Calculated properties

We ran rev-vdW-DF2 on r2SCAN+rVV10 geometries on one Ar atom in hydrogenated amorphous carbon (a-C:H) with 36% H (modelled as C96H54) (at one cell's lowest site, centred 2.8 Å from the nearest atom of the undisturbed glass, closest contact Ar to H 2.80 Å) (remark: not checked against measurements; the glass is a bond-switching model) and found that its E(host + dissolved gas) − E(host) − E(free gas) is -0.27 eV. When SiH2SiH2/C49-TiSi2(021) (Si-terminated, a < c < b) is calculated with RPBE//rev-vdW-DF2 (remark: the same calculation in rev-vdW-DF2 missed its lab check), the formation energy relative to SiH4(g) and H2(g) is -0.76 eV. When an O atom (neighbours Ga at 1.93 Å (which has 5 O), In at 2.27 Å (5 O), In at 2.28 Å (7 O), In at 2.34 Å (6 O); H at 1.87 Å; 1.87 Å from the defect) at interstitial H (charge 0; as H on metal; nearest metals In at 2.1 Å, Ga at 2.7 Å, In at 2.8 Å, In at 3.2 Å and Ga at 3.2 Å) in amorphous In-Ga mixed oxide with a molar In-to-Ga ratio of 2:1 is calculated with HSE06 on r2SCAN geometries (remark: a learned potential made the glass; the structure isn't a minimum in HSE06; this form is never the stable one in HSE06), the ¹⁷O a_iso is -98.0 MHz, the smallest-magnitude principal component of the oxygen-17 hyperfine interaction is -56.0 MHz, the principal ¹⁷O hyperfine coupling constant of intermediate magnitude is -57.0 MHz and the oxygen-17 principal hyperfine parameter A of largest magnitude is -180 MHz. When an orthorhombic (Pca2_1) HfO2(001) ferroelectric capacitor with Nb-terminated NbN(111) electrodes at zero bias (thickness: 8 cation planes, electrodes: NbN (B1) strained to the film, model: abrupt single-domain, P reference: cubic fluorite) is calculated with spin-polarized r2SCAN+rVV10 on geometries relaxed without spin (remark: the same calculation in r2SCAN+rVV10 missed its lab check; includes any change in the interface's bonding), the electron barrier change ΔΦn upon polarization switching (away from the electrode minus toward it) is -0.65 eV. We ran optB88-vdW//r2SCAN+rVV10 on the reaction Hf(NMe2)4 → Hf(NMe2)3* + NMe2* (Hf(NMe2)4 = tetrakis(dimethylamido)hafnium) on bare Ru(0001) (1.01 nm² cell) (remark: not checked against measurements) and found that its final-state energy with products adsorbed, relative to reactants at infinite separation is -3.22 eV. We ran ωB97M-V//ωB97X-D3(BJ) on gaseous TaCl3(OSiH3) (name: trichloro(siloxo)tantalum) (remark: not checked against measurements; spin-contaminated) and found that its electron affinity (adiabatic) is 1.79 eV. When wurtzite AlN with Y on 8.33% of the cation sites ((0001) film at +2% biaxial strain, one quasi-random Al44Y4N48 cell, single domain) is calculated with DFT-PBEsol (remark: not checked against measurements), the piezoelectric constant e33 is 2.24 C/m2, the piezoelectric constant e31 is -0.59 C/m2, the piezoelectric constant e15 is -0.22 C/m2 and the e31,f is -1.56 C/m2. When the reaction O-H* + O-GaMe2* → (O)2GaMe* + CH4 (later ligand exchange; following O-H* + GaMe3 → O-GaMe2* + CH4; the grafted Ga is bonded to one O and one OH of the surface) on amorphous SiO2 with a surface OH concentration of 4.1 per nm² (slab model with a 1.45 nm² lateral cell) is calculated with transition-state theory on ωB97M-V//r2SCAN+rVV10 with a CCSD(T) cluster correction (remark: r2SCAN+rVV10 missed its lab check on barriers; one patch of a glass that a learned potential made), the log10(k/s⁻¹) at 100 °C is -5.0, the log10(k/s⁻¹) at 200 °C is -1.2, the log10(k/s⁻¹) at 300 °C is 1.3 and the log10(k/s⁻¹) at 400 °C is 3.0.